Neutral antisite Hf on the Ti sublattice (site 2 of 2) in monoclinic HfTi2WSi8 in Pm (24-site supercell) was studied in PBE, where its DOS within ~0.4 eV of E_F equals 0.385 states/eV per atom. Within PBEsol, monoclinic GePb3C3Sn in Cm is found to have a DOS within ~0.4 eV of E_F of 0.092 states/eV per atom. Neutral antisite Sb on the Al sublattice in trigonal InAlNSb in P3m1 (36-site supercell) was studied in PBEsol, where its DOS within ~0.4 eV of E_F equals 0.268 states/eV per atom. A neutral C interstitial in tetragonal LaFeSi in P4/nmm (24-site supercell) was studied in PBE, where its DOS within ~0.4 eV of E_F equals 0.876 states/eV per atom. A neutral vacant Zr site in hexagonal MgZrInC in P-6m2 (32-site supercell) was studied in PBEsol, where its DOS within ~0.4 eV of E_F equals 0.405 states/eV per atom. A neutral vacant Pd site (8-fold site) in hexagonal LaPd5 in P6/mmm (36-site supercell) was studied in RPBE, where its DOS within ~0.4 eV of E_F equals 0.680 states/eV per atom. Pd2Zn in Pnma was studied in PBEsol, where its DOS within ~0.4 eV of E_F equals 0.340 states/eV per atom. SnGe in P3m1 was studied in PBE, where its DOS within ~0.4 eV of E_F equals 0.147 states/eV per atom. Within r2SCAN, substitutional Cd on the Pb site in hexagonal La5Pb3 in P63/mcm (16.7% Cd doping) is found to have a DOS within ~0.4 eV of E_F of 1.030 states/eV per atom. Within PBEsol, substitutional Ni on the Rh site (site 2 of 4) in trigonal RhCo2 in P3m1 (25% Ni doping) (remark: doubtful) is found to have a DOS within ~0.4 eV of E_F of 1.148 states/eV per atom and a net spin magnetic moment per cell of 15.68 Bohr magnetons. Substitutional Ga on the Si site (site 4 of 5) in trigonal SnSi5C4Ge2 in P3m1 (on 1 of 15 sublattice sites) was studied in GFN1-xTB (tight binding), where its DOS within ~0.4 eV of E_F equals 0.111 states/eV per atom. A neutral V vacancy in Ta2V3Mn in R-3m (24-atom cell) was studied in r2SCAN, where its DOS within ~0.4 eV of E_F equals 0.756 states/eV per atom. Within r2SCAN, substitutional Al on the Ga site (site 1 of 3) in tetragonal Lu2CoGa8 in P4/mmm (12.5% Al doping) is found to have a DOS within ~0.4 eV of E_F of 0.311 states/eV per atom. Within WC, cubic SrHg in Pm-3m is found to have a DOS within ~0.4 eV of E_F of 0.619 states/eV per atom. Neutral antisite Mg on the Al sublattice (site 2 of 2) in orthorhombic MgAl3B8 in Pmmm (48-site supercell) was studied in r2SCAN, where its DOS within ~0.4 eV of E_F equals 0.079 states/eV per atom. Within r2SCAN, a neutral vacant Se site in cubic AgSe in F-43m (32-site supercell) is found to have a DOS within ~0.4 eV of E_F of 0.766 states/eV per atom. orthorhombic Ta2Nb2MoWP6 in Amm2 was studied in r2SCAN, where its DOS within ~0.4 eV of E_F equals 0.333 states/eV per atom and its formation energy referenced to the Amm2 phases of TaNbMoP3 and TaNbWP3 equals -0.466 meV per atom. Substitutional As on the Si site (site 2 of 3) in rhombohedral CSi7 in R3 (on 1 of 28 sublattice sites) was studied in GFN1-xTB (tight binding), where its DOS within ~0.4 eV of E_F equals 0.249 states/eV per atom. trigonal GaB2As3 in P3m1 was studied in PBEsol, where its DOS within ~0.4 eV of E_F equals 0.115 states/eV per atom. Within PBEsol, a neutral vacant Al site (next to 8 Al, 3 Nb and 1 Ta) in monoclinic TaNbAl6 in C2/m (24-site supercell) is found to have a DOS within ~0.4 eV of E_F of 0.387 states/eV per atom. Within PBE, tetragonal W2Pt3Au3 in P4mm is found to have a DOS within ~0.4 eV of E_F of 1.411 states/eV per atom. Within PBEsol, triclinic Al2B2AsP2Sb in P1 is found to have a DOS within ~0.4 eV of E_F of 0.160 states/eV per atom and a formation energy referenced to the Cm phases of Al2B2As3Sb and Al2B2P3Sb of -3.697 meV per atom. A neutral vacant Li site in cubic Li2LaAl in Fm-3m (32-site supercell) was studied in PBE, where its DOS within ~0.4 eV of E_F equals 0.516 states/eV per atom. Within r²SCAN+SOC, neutral antisite Hf on the Nb sublattice (site 2 of 2) in hexagonal Hf3ZrNb4N8 in P-6m2 (32-site supercell) is found to have a DOS within ~0.4 eV of E_F of 0.350 states/eV per atom. monoclinic Ta2Se4S in Cm was studied in PBE+D3(BJ), where its DOS within ~0.4 eV of E_F equals 0.373 states/eV per atom. Substitutional Hf on the Sn site in rhombohedral CdSnS3 in R32 (on 1 of 6 sublattice sites) was studied in PBEsol (remark: doubtful), where its DOS within ~0.4 eV of E_F equals 0.025 states/eV per atom. Within LDA, a neutral vacant Sn site in trigonal SnPt2Se6 in P-3m1 (36-site supercell) is found to have a DOS within ~0.4 eV of E_F of 0.382 states/eV per atom. orthorhombic ZrCr2N3 in Fmmm was studied in PBEsol, where its DOS within ~0.4 eV of E_F equals 0.362 states/eV per atom and its largest local magnetic moment (spin contribution) equals 1.992 Bohr magnetons. Within PBE, neutral antisite Sb on the In sublattice in rhombohedral Mg4InSb in R-3m (24-site supercell) is found to have a DOS within ~0.4 eV of E_F of 0.280 states/eV per atom. A neutral vacant N site in tetragonal Zr3CN2 in I4/mmm (30-site supercell) was studied in RPBE, where its DOS within ~0.4 eV of E_F equals 0.264 states/eV per atom. Within LDA, a neutral Al vacancy (next to 6 Al, 3 Ni and 3 Pd) in PdNiAl3 in P3m1 (30-atom cell) is found to have a DOS within ~0.4 eV of E_F of 0.306 states/eV per atom. O substituting for N (next to 1 Hf and 5 Ti) in TiHfCN in P4mm (1 in 8) was studied in PBEsol, where its DOS within ~0.4 eV of E_F equals 0.263 states/eV per atom.